Simulation summary

## low-density amorphous structure of InGaZnO₄ at 5.24 grams per cubic centimetre, O atom (bonded to 1 In, 1 Ga and 1 Zn; 3.26 Å from the defect) at interstitial H (charge +1; as a hydroxyl; nearest metals Zn at 2.6 Å, Zn at 2.6 Å, In at 2.8 Å, In at 2.9 Å and Ga at 3.2 Å)
HSE06 on r2SCAN geometries results
remark: such values missed their lab check; a learned potential made the glass
C_Q (e²qQ/h) of ¹⁷O: -5.62 MHz

## amorphous multicomponent oxide with In, Ga and Zn cations in a mole ratio of 3:2:1, Ga atom (bonded to 5 O; to 4 O without the defect; 3.54 Å from the defect) at an O vacancy (charge +2; the missing O was bonded to 2 In and 2 Ga; nearest metals In at 2.2 Å, Ga at 2.2 Å, Ga at 2.3 Å, In at 2.4 Å and In at 3.0 Å)
HSE06 on r2SCAN geometries results
remark: such values missed their lab check; a learned potential made the glass; includes a lasting rearrangement of the glass
gallium-71 quadrupolar coupling C_Q: -21.6 MHz

## gas-phase reaction NiCl2 + H2 → NiHCl + HCl
CCSD(T)//PBE0-D3(BJ) results
remark: not checked against measurements; the program warned about an electronic state; a large T1 diagnostic
molar enthalpy of reaction, Δ_rH_m, at 298 K: 122.6 kJ/mol

## the reaction Al(acac)I* → AlI* + acac* on Al-terminated θ-CuAl2(001), acac: acetylacetonate
optB88-vdW//rev-vdW-DF2 results
remark: this method puts whole depositions too far uphill; the surface itself rearranges
ΔE_rxn (species adsorbed separately): 0.51 eV

## regular Ge-Ge bond near the GeO₂/Ge(001) interface, 1.1 Å into the Ge from interface 1, total charge +1, reaction: Ge-H-Ge → Ge-Ge + H on a nearby anion
HSE results
remark: one path at one site in one model; the products have a lower arrangement; not checked against measurements
energy difference between final and initial states, E_f − E_i: -0.40 eV

## Ru(0001) (clean surface), reaction MoO2Cl2 → MoOCl2* + O* at a full inhibitor layer of acetic acid (bound by AcOH → C2H3O2* + ½ H2; 7.6 per nm²), less one molecule per cell,, cell footprint 1.57 nm²
rev-vdW-DF2//r2SCAN+rVV10 results
remark: not checked against measurements; an unconfirmed saddle
apparent activation energy relative to the separated reactants: 0.17 eV
change in transition-state energy on inhibition, inhibited minus uninhibited, most favourable site on each surface: 2.69 eV

## gaseous SnH3(NEt2), name: (diethylamido)trihydridotin
ωB97M-V without VV10//ωB97X-D3(BJ) results
remark: not checked against measurements
mean static electronic polarisability: 14.9 Å^3

## the reaction Al(CH3CH(CH2)CH3)2* + TiCl4* → Al(CH3CH(CH2)CH3)2Cl* + TiCl3* on Al-terminated γ-TiAl(110)
harmonic transition-state theory on RPBE//rev-vdW-DF2 results
remark: may include the slab's own magnetism; the program warned about an electronic state; a lower minimum lies just before the saddle
log10 of the forward rate constant in site⁻¹ s⁻¹ at 200 °C and unit coverages: 8.1
log10 of the forward rate constant in site⁻¹ s⁻¹ at 300 °C and unit coverages: 9.0
log10 of the forward rate constant in site⁻¹ s⁻¹ at 400 °C and unit coverages: 9.5

## a-InGaO (In:Ga = 1:2), H atom (neighbours Ga at 1.67 Å (which has 4 O), In at 2.04 Å (5 O); nearest O at 2.48 and 2.49 Å) at an O vacancy holding one H (charge 0; as H on metal; the missing O was bonded to 3 In and 1 Ga; nearest metals Ga at 1.8 Å, In at 2.2 Å, In at 2.4 Å, In at 2.8 Å and Ga at 3.0 Å)
r²SCAN results
remark: not checked against measurements; a learned potential made the glass; this form is never the stable one in HSE06
¹H isotropic hyperfine parameter a: 26.8 MHz
¹H A-tensor principal value (smallest by absolute value): 24.6 MHz
¹H HFCC (intermediate-magnitude principal component): 25.1 MHz
largest-magnitude principal value of the ¹H hyperfine tensor: 30.8 MHz

## gas-phase dissociative electron attachment e⁻ + MoO(Me-amd)2 → MoO(Me-amd) + Me-amd⁻, Me-amd: N,N'-dimethylacetamidinato
ωB97M-V//ωB97X-D3(BJ) results
remark: not checked against measurements
thermodynamic threshold energy at 0 K: 3.01 eV

## amorphous gallium zinc oxide (1:5 Ga:Zn) with one O replaced by N, O site with Ga–O = 1.84 Å and Zn–O = 1.96, 2.06, 2.15 Å before defect formation, E_F = E_CBM, chemical potentials from ½N₂ and ½O₂
HSE results
remark: a learned potential made the glass; not checked against measurements, and a related check on crystals missed; one site in one model
ΔE_f (charge +1): 6.16 eV
ΔE_f (charge -1): 3.25 eV

## wolfram (W) (No. 229), chlorine interstitial, P_Cl₂ = 1 bar, solid solution only, compounds not considered
r²SCAN results
remark: not checked against measurements
log10 of the chlorine solubility (atoms per host atom) at 100 °C: -118.4
log10 of the chlorine solubility (atoms per host atom) at 400 °C: -67.6
log10 of the chlorine solubility (atoms per host atom) at 800 °C: -44.0

## anatase TiO₂ co-doped with 1 Gd substituting for Ti and 1 interstitial H per 8 formula units, lowest in energy of the arrangements tried, cell shape and volume relaxed, space group P1
HSE06 on r2SCAN+rVV10 geometries results
remark: not checked against measurements; 4f levels left out
computed band gap: 3.9 eV

## the gas-phase dissociation WOBr → WBr + O
ωB97M-V//ωB97X-D3(BJ) results
remark: not checked against measurements
bond dissociation energy D_0: 7.43 eV

## interstitial H in amorphous In-Ga-Zn oxide (In:Ga:Zn = 1:3:2), charge 0, with H bonded to Zn at 1.75 Å, and 2.31 Å from the nearest O
r²SCAN results
remark: a learned potential made the glass
Bader charge on H: -0.08 e

## Hf2Pd2In (P4/mbm)
r2SCAN + spin-orbit coupling results
remark: not checked against measurements; the lattice has imaginary phonons at 295 K in one or more functionals
total Fermi surface area, summed over both spins: 18.3 Å⁻²
average Fermi velocity: 5.18 ×10⁵ m/s
Fermi-level DOS per atom: 0.483 states/(eV atom)

## amorphous multicomponent oxide with In, Ga and Zn cations in a mole ratio of 4:1:1, In atom (bonded to 5 O; to 6 O without the defect; 2.15 Å from the defect) at an O vacancy (charge 0; the missing O was bonded to 3 In and 1 Zn; nearest metals Zn at 1.9 Å, In at 2.0 Å, In at 2.1 Å, In at 2.3 Å and In at 3.7 Å)
LAK on r2SCAN geometries results
remark: such values missed their lab check, which had only other elements; a learned potential made the glass; it may ionize in a larger cell
¹¹⁵In nuclear quadrupole coupling constant (C_Q): 156 MHz

## monoclinic HfO2 (P21/c), interstitial H next to interstitial N, charge 0, C1 symmetry, local vibrational mode: the 4th highest of 4, mainly a stretch of O-N
r²SCAN results
remark: its lab check passed, but had no case like this
harmonic vibrational wavenumber: 902 cm^-1
harmonic frequency ω with nitrogen-15 substituted for the defect's nitrogen-14 atom: 887 cm^-1
¹⁸O-labelled mode wavenumber in the harmonic approximation (label replacing one ¹⁶O at 1.48 Å from the N of the defect): 878 cm^-1

## aqueous ligand substitution [TaO(OH)₃(H₂O)₂] + NH₃ → [TaO(NH₃)(OH)₃(H₂O)] + H₂O
ωB97M-V/SMD//B3LYP-D4 with no outer waters results
remark: not checked against measurements, and ωB97M-V/SMD's mean absolute error on binding constants is 8.1 log units
log_10 K (25 °C): 4.1
standard molar Gibbs energy of reaction at 25 °C: -23.4 kJ/mol

## the reaction TaF5* → TaF4* + F* on Si-terminated TaSi2(10-12)
rev-vdW-DF2 results
remark: this method puts whole depositions too far uphill
ΔE_rxn (species adsorbed separately): -0.39 eV

## bond cleavage in gaseous CH₂(SiCl₃)₂⁻ yielding SiCl₃CHSiCl₃⁻ and a neutral H atom, parent molecule: bis(trichlorosilyl)methane
ωB97M-V//ωB97X-D3(BJ) results
remark: not checked against measurements
E_diss at 0 K: 1.43 eV

## trinickel aluminide (Ni₃Al) (No. 221), boron interstitial, lowest-energy site, B coordinated by 6 Ni, relative to α-rhombohedral B
PBEsol on rescaled r2SCAN geometries results
remark: not checked against measurements; run without spin, though r2SCAN would give the crystal moments
heat of solution without zero-point correction: -1.00 eV

## iridium (Ir) (No. 225), free-standing (111) nanofilm (thickness 2.22 nm), 10-layer slab
PBEsol on rescaled r2SCAN geometries results
Fermi-level DOS per atom: 1.09 states/(eV atom)

## gas-phase reaction TiF4(PMe3) → TiF4 + PMe3
a collision-limit estimate on r2SCAN-D4//PBE0-D3(BJ) results
remark: not checked against measurements
log₁₀ of the upper-bound high-pressure-limit rate coefficient in s⁻¹ at 200 °C: 10.3
log₁₀ of the upper-bound high-pressure-limit rate coefficient in s⁻¹ at 300 °C: 11.6
log₁₀ of the upper-bound high-pressure-limit rate coefficient in s⁻¹ at 400 °C: 12.5

## gold (Au) (No. 225), impurity-diffusion jump of one indium atom into a neighboring gold vacancy, jump distance 2.92 Å, fractional displacement (0, 0.5, 0.5)
r²SCAN results
remark: not checked against measurements
forward hop barrier: 0.36 eV

## pseudomorphic Pd on bare TaC(100)
GGA-PBEsol results
remark: the same calculation in r2SCAN+rVV10 missed its lab check on wetting
wetting energy per atom for monolayer 1 (relative to unstrained bulk metal, negative if wetting is favorable): 0.19 eV
formation energy per atom of monolayer 2 relative to the unstrained bulk metal: 0.10 eV
formation energy per atom of monolayer 3 relative to the unstrained bulk metal: 0.06 eV
surface energy change Δγ at 1 ML, with the film metal referenced to its bulk: 0.31 J/m^2
E_b(1 ML) = (E_slab + N E_atom − E_ML/slab)/N: 4.25 eV

## gas-phase dissociation InH2(iPr)⁻ → InH(iPr) + H⁻
ωB97M-V//ωB97X-D3(BJ) results
remark: not checked against measurements
E_diss at 0 K: 2.73 eV

## N occupying the oxygen site in amorphous 2:1:2 In-Ga-Zn oxide, oxygen site, original nearest neighbors: Ga 1.82 Å, In 2.17 Å, In 2.27 Å, In 2.31 Å
DD-PBE0 results
remark: a learned potential made the glass; not checked against measurements, and a related check on crystals missed; a single hole may be bound too weakly; one site in one model
effective correlation energy U: -0.38 eV

## amorphous Al2O3 between Mo(110) electrodes with 6.2 more O per nm², Al atom (bonded to 4 O at 1.77 to 1.82 Å; 2.1 Å from the defect's centre; 2.5 Å into the amorphous Al2O3 from the electrode's outer plane) at an O vacancy (3.9 Å into the amorphous Al2O3 from the electrode's outer plane) in a stack
r2SCAN ΔSCF results
remark: atoms' shifts narrowly missed their lab check; one small model of the interface; the stack has a lower, rebuilt form; includes a wider rearrangement of the stack; the shift's zero is unsure by a few tenths of an eV; the frozen core made Al's shifts 12% off in test molecules
Al 2p binding energy minus its average over sites 3 to 5.5 Å from the metal in amorphous Al₂O₃ without the defect: -0.59 eV

## Ti-alloyed polar Pca2₁ ZrO₂ with Ti on 6.25% of cation sites, -2% biaxially strained (001) film, disorder represented by a single Zr₃₀Ti₂O₆₄ SQS, concerted polarization flip via Pbcm as the oxygens pass between cations from one side of their plane to the other
r²SCAN results
remark: the same calculation in r2SCAN+rVV10 missed its lab check; real films switch at far lower fields
E_c (intrinsic, max. path slope, forward): 13.5 MV/cm
intrinsic coercive field for backward switching, from the steepest slope of the energy path: 13.5 MV/cm

## a-InZnO (In:Zn = 1:3), Zn atom (neighbours O at 1.97, 1.98 and 2.03 Å; H at 1.68 Å; nearest metal Zn at 2.91 Å; 1.68 Å from the defect) at an O vacancy holding one H (charge +1; as H on metal; the missing O was bonded to 1 In and 3 Zn; nearest metals Zn at 2.0 Å, Zn at 2.0 Å, In at 2.4 Å, Zn at 2.4 Å and Zn at 3.2 Å)
r²SCAN results
remark: such values missed their lab check; a learned potential made the glass
electric quadrupole interaction constant C_Q(⁶⁷Zn): 12.1 MHz
asymmetry parameter η of the electric field gradient tensor: 0.35

## InAs:Mg (F-43m, [Mg] = 1.1×10²¹ cm⁻³, 6.25% of the In sublattice), periodically arranged neutral impurities, cell dimensions from r2SCAN+rVV10 for the undoped crystal, no spin-orbit interaction
r²SCAN results
remark: the same calculation in HSE06 missed its lab check
increase in the optical gap ΔE_g,opt (undoped host, rigid bands, equal hole density): 0.555 eV
optical effective mass m*_opt (undoped host, rigid bands, same hole concentration): 0.499 m_e
unscreened free-carrier plasma energy from rigid emptying of the undoped host's valence bands to the same hole concentration: 1.75 eV